bare (10-10) face of GaN, surface Ga atom (bonded to 3 N, and to P of the adsorbate; 0.1 Å below the adsorbate-free surface's top heavy atom) beside intact adsorbed PH3, surface concentration Γ = 1.01 nm⁻² by r2SCAN ΔSCF on r2SCAN+rVV10 geometries (remark: its lab check passed, but had no case like this; its calibration, in a metal, may not carry over) → Ga 2p3/2 binding energy (referenced to the vacuum level of the adsorbate-free surface, calibrated to one measured line) 1121.96 eV
clean β-Ga2O3(010) surface, surface Ga atom (bonded to 3 O, and to F of the adsorbate; 0.1 Å below the adsorbate-free surface's top heavy atom; one of 3 alike) beside reacted NF3 (split into NO (with O from the slab, with no bond to the surface) and 3 × F (on Ga)), surface concentration Γ = 0.73 nm⁻² by HSE06 ΔSCF on r2SCAN+rVV10 geometries (remark: its lab check passed, but had no case like this; the surface is metastable, as it has a lower form; its calibration, in a metal, may not carry over; other products may be lower) → Ga 2p3/2 binding energy (referenced to the vacuum level of the adsorbate-free surface, calibrated to one measured line) 1123.64 eV
bare (110) face of GaAs, surface Ga atom (bonded to 3 As, and to N of the adsorbate; 0.1 Å above the adsorbate-free surface's top heavy atom) beside the adsorbed product of the step SiH3(NiPr2) → SiH3* + NiPr2*, surface concentration Γ = 0.74 nm⁻² by r2SCAN ΔSCF on r2SCAN+rVV10 geometries (remark: its lab check passed, but had no case like this; its calibration, in a metal, may not carry over; the product may have lower forms) → Ga 2p3/2 binding energy (referenced to the vacuum level of the adsorbate-free surface, calibrated to one measured line) 1121.61 eV